Calculated properties

Task: estimate the PET-OMAD-S (machine-learned potential) result for hexagonal AlTa5C2 (space group P-6m2).
Answer: lowest ω_opt(Γ) (< 0 if imaginary) 35.63 cm^-1

Q: What does HSE give for orthorhombic PtSrH4 (space group Immm)?
A: The volume is 12 Å^3/atom.

Task: estimate the HSE result for gamma-TaNO (+1.6% isotropic strain within the (100) plane).
Answer: d_max from O to its first coordination shell 1.996 angstrom and ε⊥ (normal to the (100) plane) -1.617 %

Task: estimate the r²SCAN result for hexagonal GaTa4GeC2 (space group P-6m2).
Answer: density of states N(E) averaged over approximately EF ± 0.2 eV 0.350 states/eV per atom

Q: What does EAM (force field) give for orthorhombic Al7Ag5 (space group Amm2) (remark: doubtful: it relaxed to a cell whose proportions differ from the given one's by over 8%; without LO-TO splitting)?
A: The highest Γ-point phonon frequency is 271 cm^-1.

Q: What does r²SCAN give for orthorhombic Sc5SbBi4 (space group Immm)?
A: The density of states N(E) averaged over approximately EF ± 0.2 eV is 0.155 states/eV per atom.

Task: estimate the LDA result for orthorhombic C2H2N2O (space group Pnma) (remark: doubtful).
Answer: average electron effective mass 4.22 m_e

Q: What does PET-OMat-S (machine-learned potential) give for PdNi2Ge4 (space group R-3m)?
A: The E_form is -0.3 eV/atom.

Task: estimate the r²SCAN result for La3Cu2Ga4 (space group C2/m).
Answer: Ga-site bond length averaged over the 3 nearest neighbours 2.623 angstrom

Q: What does MACE-MPA-0 (machine-learned potential) give for orthorhombic Al4Cu3PtTa4 (space group Amm2) (P = 10 GPa)?
A: The volume is 14 Å^3/atom.

Q: What does HSEsol give for monoclinic Mn2NbTe6 (space group C2/m) ((010)-plane biaxial strain: +1.6%, cell clamped out of plane)?
A: The net spin moment is 0.8 μB/atom.

Task: estimate the PET-OMAD-S (machine-learned potential) result for tetragonal In6YLu (space group P4/mmm).
Answer: GH 25.07 GPa, Hill-averaged Young's modulus 66.19 GPa, c11 86.29 GPa, c12 45.78 GPa, c13 49.44 GPa and c33 90.26 GPa

Task: estimate the r²SCAN result for tetragonal CdBa2N2 (space group I4/mmm) (ε_[110] = +0.5%, uniaxial) (remark: doubtful).
Answer: average electron effective mass 0.73 m_e

Task: estimate the PET-MAD-S 1.6+D3(BJ) (machine-learned potential) result for triclinic C4Cl4S3 (space group P-1).
Answer: E_form 0.0 eV/atom

Task: estimate the HISS result for tetragonal MnGe4Te5 (space group I4) (remark: not the ground state).
Answer: calculated band gap 0.5 eV

Task: estimate the EAM (force field) result for tetragonal AlCuAg2 (space group P4/mmm).
Answer: GH 40.54 GPa, Hill-averaged Young's modulus 109.6 GPa, c11 155.3 GPa, c12 105.7 GPa, c13 106.5 GPa and c33 156.6 GPa

Q: What does rSCAN give for Hf2Rh (space group I4/mmm) (on the lattice of Ti2Rh)?
A: The density of states N(E) averaged over approximately EF ± 0.2 eV is 0.498 states/eV per atom and the average band velocity magnitude at EF is 4.594 10⁵ m/s.

Q: What does PET-OMAD-S (machine-learned potential) give for triclinic Sc4AsTeSe3 (space group P1) (P1 site ordering)?
A: The GH is 40.30 GPa, the Hill-averaged Young's modulus is 98.73 GPa, the highest zone-center phonon frequency of the computed cell is 269.6 cm^-1, the energy difference ΔE with respect to the Cm ordered configuration is -5.493 meV per atom, the Hill-averaged Poisson ratio is 0.225 and the speed of sound (longitudinal, polycrystalline) is 4.740 km/s.

Q: What does LDA give for monoclinic Bi3La6PS2 (space group C2/m)?
A: The density of states N(E) averaged over approximately EF ± 0.4 eV is 0.368 states/eV per atom.

Task: estimate the N12 result for Mg3La3CoPd2 (space group P-62m).
Answer: volume 23 Å^3/atom

Q: What does SOGGA give for monoclinic InZnAgSe3 (space group Cm)?
A: The lowest ω_opt(Γ) (< 0 if imaginary) is 30.23 cm^-1.

Task: estimate the MACE-MPA-0 (machine-learned potential) result for tetragonal BeMgSi2As4 (space group I-4).
Answer: GH 32.19 GPa, Hill-averaged Young's modulus 83.86 GPa, c11 103.0 GPa, c12 55.84 GPa, c13 57.15 GPa and c33 92.00 GPa

Q: What does r²SCAN+SOC give for tetragonal WTiCs2N4 (space group I-4)?
A: The average electron effective mass is 0.43 m_e.

Task: estimate the r²SCAN result for TiIr2B4 (space group Immm).
Answer: E_form -0.5 eV/atom